Simulation summary

Ba4MgSi2N6 (Fddd), Al on Si's site, in the growth that favours it most by r2SCAN with HSE06 band edges (remark: further charges may be stable) -> formation energy with Fermi level at valence band top (charge +1) 1.34 eV, formation energy with Fermi level at valence band top (charge 0) 1.23 eV, formation energy with Fermi level at valence band top (charge -1) 1.82 eV
Ca5Ga2As6 (Pbam), As vacancy, site 4h at 0.02 0.41 0.5, in the growth that favours it most by r2SCAN with HSE06 band edges -> formation energy with Fermi level at valence band top (charge +1) 0.56 eV, formation energy with Fermi level at valence band top (charge 0) 0.90 eV, formation energy with Fermi level at valence band top (charge -1) 1.29 eV
kesterite Ag₂ZnSnTe₄, tin-on-zinc antisite defect, in the growth that favours it most by r2SCAN+rVV10 with HSE06 band edges (remark: further charges may be stable) -> formation energy with Fermi level at valence band top (charge +2) 0.39 eV, formation energy with Fermi level at valence band top (charge +1) 0.74 eV, formation energy with Fermi level at valence band top (charge 0) 1.26 eV
Ba2VN3 (Cmce), K on Ba's site, site 8f at 0 0.06 0.15, in the growth that favours it most by r2SCAN with HSE06 band edges (remark: further charges may be stable) -> formation energy with Fermi level at valence band top (charge +1) 2.16 eV, formation energy with Fermi level at valence band top (charge 0) 1.24 eV, formation energy with Fermi level at valence band top (charge -1) 1.48 eV
MgBeS₂ (I4̄2d), native beryllium interstitial, in the growth that favours it most by r2SCAN with HSE06 band edges -> formation energy with Fermi level at valence band top (charge +2) -2.84 eV, formation energy with Fermi level at valence band top (charge 0) 3.73 eV
TeSe₂ (R3̄m), hydrogen interstitial, in the growth that favours it most by r2SCAN+rVV10 with HSE06 band edges -> formation energy with Fermi level at valence band top (charge +1) 0.68 eV, formation energy with Fermi level at valence band top (charge 0) 1.09 eV, formation energy with Fermi level at valence band top (charge -1) 2.05 eV
Cd₃BeS₄ (I4̄2m), sulfur monovacancy, in the growth that favours it most by r2SCAN with HSE06 band edges -> formation energy with Fermi level at valence band top (charge +2) -1.37 eV, formation energy with Fermi level at valence band top (charge +1) 0.23 eV, formation energy with Fermi level at valence band top (charge 0) 0.98 eV, formation energy with Fermi level at valence band top (charge -1) 4.12 eV, formation energy with Fermi level at valence band top (charge -2) 7.38 eV
strontium titanate (SrTiO₃) (R3̄c), hydrogen interstitial, in the growth that favours it most by r2SCAN with HSE06 band edges (remark: By its imaginary polar vibration the perfect crystal would distort at 0 K, and these numbers are for the undistorted form) -> formation energy with Fermi level at valence band top (charge +1) -1.22 eV, formation energy with Fermi level at valence band top (charge 0) 2.18 eV